| formula | space group | theory | average QTAIM charge of Tl [e] | average QTAIM charge of Sr [e] | average QTAIM charge of Zn [e] | average QTAIM charge of F [e] |
|---|---|---|---|---|---|---|
| trigonal Zn2SrTl3F9 | P-3m1, No. 164 | r2SCAN | 0.87 | 1.70 | 1.51 | -0.82 |